Computed values

PBEsol predicts that FeRuRhGe (F-43m) has an a-axis lattice constant of 5.940 angstrom, a theoretical density of 10.54 g/cm³ and an average nearest-neighbor distance ⟨d_NN⟩ of 2.572 angstrom.
r2SCAN gives PdSb3Zr2 (P-4m2, #115) an a-axis lattice constant of 3.955 angstrom, a lattice constant c of 8.649 angstrom, a theoretical density of 8.031 g/cm³, an average nearest-neighbor distance ⟨d_NN⟩ of 2.914 angstrom, a min. Zr–1NN distance of 2.973 angstrom and a distance from zirconium to the furthest atom in its first coordination sphere of 3.105 angstrom.